Computed values

Within DD-PBE0, Na2CaCd2Te4 in C2/m is found to have a theoretical bandgap of 2.06 eV.

Within MS0, AgAuO4Sr2 in C2/m is found to have a hole effective mass (harmonic mean over directions) of 0.791 mₑ.

Hf2N2TaTi in Amm2 (in the unit cell of Hf2ZrTiN2) was studied in PBEsol, where its density of electronic states g(E) within roughly 0.2 eV on either side of the Fermi level equals 0.425 states/eV per atom, its polarization-averaged intraband plasma energy equals 3.772 eV and its direction-averaged ρλ equals 15.81 10⁻¹⁶ Ω m².

Within SevenNet-0 (machine-learned potential), Cu2InSScSe3 in P1 (remark: without LO-TO splitting) is found to have a highest-frequency Γ mode without LO–TO splitting of 284 cm^-1.

Within GFN1-xTB (tight binding), Ag2CdI4 (silver cadmium iodide) in I-42m ((100) in-plane biaxial strain of +1.2%) (remark: without LO-TO splitting) is found to have a highest-frequency Γ mode without LO–TO splitting of 155 cm^-1.

Within PET-OMat-S (machine-learned potential), CSbZr2 in R-3m is found to have a lowest zone-center optical phonon frequency (negative if imaginary) of 84.13 cm^-1.

BNbSe in R-3m (uniaxial strain ε = +0.75% along [1-100]) was studied in r2SCAN+D3(BJ), where its theoretical bandgap equals 0.00 eV.

GaSSeTl in P6_3mc ((0001) in-plane biaxial strain of +1.2%) was studied in SCAN+rVV10, where its theoretical bandgap equals 0.18 eV.

PdTa in P4/mmm was studied in SevenNet-l3i5 (machine-learned potential), where its E_form equals -0.26 eV atom⁻¹.

Y2AgSn in Amm2 was studied in LDA, where its E_form equals -0.61 eV atom⁻¹.

ordered LiBeP0.5Sb0.5 in P4mm was studied in r2SCAN, where its mean atomic volume equals 15.5 A^3/atom.

Within MACE-MPA-0 (machine-learned potential), Cu3Ti in Pm-3m (remark: without LO-TO splitting) is found to have a highest-frequency Γ mode without LO–TO splitting of 214 cm^-1.

AlAs2B in P-4m2 ((001) in-plane biaxial strain of +1.5%) was studied in RS-DDH, where its theoretical direct gap E_g,dir equals 1.145 eV.

CsNbRb2Se3Te in Cm was studied in PBEsol, where its average ε_∞ equals 4.529 and its long-wavelength index of refraction (isotropic average) equals 2.128.

Within r2SCAN, C4SiTiV2 in P3m1 (uniaxial strain ε = +2.25% along [0001]) is found to have a density of electronic states g(E) within roughly 0.2 eV on either side of the Fermi level of 0.494 states/eV per atom, a strain energy per atom of 4.822 meV per atom and a uniaxial stress (tension positive) of 5.882 GPa.

ordered Ga0.25Al0.75As0.5P0.25Sb0.25 in Pm ((001) in-plane biaxial strain of -1%) was studied in PBEsol (remark: without LO-TO splitting), where its highest-frequency Γ mode without LO–TO splitting equals 408 cm^-1.

As measured, unstrained Nb2O5 (N, C2/m) has a highest zone-centre phonon of 995 cm⁻¹ (298 K). Within r2SCAN, Nb2O5 (niobium(V) oxide) in C2/m (uniaxial strain ε = -0.8% along [100]) (remark: without LO-TO splitting) is found to have a highest-frequency Γ mode without LO–TO splitting of 969 cm^-1.

GaLa4Mg3 in R-3m (1 GPa) was studied in PBEsol, where its density of electronic states g(E) within roughly 0.2 eV on either side of the Fermi level equals 0.967 states/eV per atom.

Within HSE06, Mg3STe2 in P-3m1 ((10-10) biaxial strain, ε_∥ = +2%, ε_⊥ = 0) (remark: without LO-TO splitting) is found to have a highest-frequency Γ mode without LO–TO splitting of 297 cm^-1.

Al2GaZr in P4/mmm (in the unit cell of ZrZn2Ga) was studied in HSE06, where its theoretical bandgap equals 0.00 eV.

Within r2SCAN0, BrHILa in R3m is found to have a theoretical bandgap of 5.48 eV.

F6FeIn in P-1 (uniaxial strain ε = -1% along [11-20]) was studied in SevenNet-l3i5 (machine-learned potential), where its mean atomic volume equals 15.0 A^3/atom.

Within HSE06, Ni2PdTi2 in C2/m is found to have a theoretical bandgap of 0.00 eV.

Hf2PtS6 in P-3m1 (uniaxial strain ε = -1% along [11-20]) was studied in HSE06+D3, where its mean atomic volume equals 21.2 A^3/atom.

SrCuBi in I41md was studied in r2SCAN, where its lowest zone-center optical phonon frequency (negative if imaginary) equals 46.42 cm^-1.

Within r2SCAN, BaGaSc in P4/nmm is found to have a density of electronic states g(E) within roughly 0.2 eV on either side of the Fermi level of 0.318 states/eV per atom.

TiMo2Co in Imm2 was studied in MACE-MPA-0 (machine-learned potential) (remark: without LO-TO splitting), where its highest-frequency Γ mode without LO–TO splitting equals 270 cm^-1.

Within HSEsol+SOC, AlCo2Ge2 in P-3m1 ((0001) in-plane biaxial strain of +2%) is found to have a mean atomic volume of 13.1 A^3/atom.

BBaPRu2 in I4mm was studied in SevenNet-l3i5 (machine-learned potential), where its lowest zone-center optical phonon frequency (negative if imaginary) equals 68.74 cm^-1.

B2CuTi2 in P4/mbm was studied in vdW-DF-cx (remark: doubtful: it includes the strain energy of another functional's geometry), where its E_form equals -0.65 eV atom⁻¹.

Within QSGW, half-Heusler BiRhZr is found to have a theoretical bandgap of 1.36 eV.

CdInNiRh in F-43m was studied in HISS, where its lowest zone-center optical phonon frequency (negative if imaginary) equals 138.3 cm^-1.